Calculated properties

crystal	space group	case	functional	density of broken bonds [per nm²]	longitudinal elastic stiffness along the plane's normal [GPa]
Zr (zirconium)	P6_3/mmc	brittle cleavage parallel to the (10-11) crystallographic plane, bulk interplanar distance at the cut d = 2.06 Å	DFT-r2SCAN	36.7	146